First-principles data

Within binary-encounter-Bethe (BEB) theory on Hartree-Fock orbitals with an ωB97M-V threshold, gaseous Fe(OH)(Me-amd) (name: (N,N'-dimethylacetamidinato)(hydroxo)iron) (remark: not checked against measurements; Hartree-Fock's electronic state may differ from DFT's) is found to have a σ_ion (total, electron impact, 8 eV) of 0.127 Å², a σ_ion (total, electron impact, 10 eV) of 0.566 Å², a σ_ion (total, electron impact, 12 eV) of 1.06 Å², a σ_ion (total, electron impact, 15 eV) of 2.47 Å², a σ_ion (total, electron impact, 20 eV) of 5.93 Å² and a σ_ion (total, electron impact, 30 eV) of 11.5 Å².
Within binary-encounter-Bethe (BEB) theory on Hartree-Fock orbitals with an ωB97M-V threshold, gaseous HfCl(NH2)2 (name: diamidochlorohafnium) (remark: not checked against measurements; Hartree-Fock's electronic state may differ from DFT's) is found to have a σ_ion (total, electron impact, 8 eV) of 0.305 Å², a σ_ion (total, electron impact, 10 eV) of 0.711 Å², a σ_ion (total, electron impact, 12 eV) of 1.23 Å², a σ_ion (total, electron impact, 15 eV) of 2.85 Å², a σ_ion (total, electron impact, 20 eV) of 5.75 Å² and a σ_ion (total, electron impact, 30 eV) of 9.46 Å².
Within binary-encounter-Bethe (BEB) theory on Hartree-Fock orbitals with an ωB97M-V threshold, gaseous SiBr (name: bromosilylidyne radical) (remark: not checked against measurements) is found to have a σ_ion (total, electron impact, 8 eV) of 0.179 Å², a σ_ion (total, electron impact, 10 eV) of 0.638 Å², a σ_ion (total, electron impact, 12 eV) of 1.18 Å², a σ_ion (total, electron impact, 15 eV) of 2.70 Å², a σ_ion (total, electron impact, 20 eV) of 4.77 Å² and a σ_ion (total, electron impact, 30 eV) of 7.01 Å².
gaseous HfH(NMe2) (name: (dimethylamido)hydridohafnium) was studied in binary-encounter-Bethe (BEB) theory on Hartree-Fock orbitals with an ωB97M-V threshold (remark: not checked against measurements; Hartree-Fock's electronic state may differ from DFT's; the spin-orbit correction may lower a closed shell slightly too much), where its σ_ion (total, electron impact, 8 eV) equals 0.754 Å², its σ_ion (total, electron impact, 10 eV) equals 1.74 Å², its σ_ion (total, electron impact, 12 eV) equals 2.86 Å², its σ_ion (total, electron impact, 15 eV) equals 4.57 Å², its σ_ion (total, electron impact, 20 eV) equals 7.39 Å² and its σ_ion (total, electron impact, 30 eV) equals 11.0 Å².